Simulation summary

At the HSE06 (partly with r2SCAN force constants) + T-matrix level, substitutional La on the Si site (La(Si)) in beta-SiC (in the q = -1 charge state) (remark: not checked against measurements; the defect's scattering is probably a little low; a charged defect's resonance can depend on the cell's size; from a small supercell, whose images affect the defect strongly) shows a lowest resonant phonon-scattering frequency, sharp or broad, from the scattering phase shifts of 3.1 THz.